DFT results

K3F2Br (Immm); PBEsol; volume per atom: 24.8 Å3/atom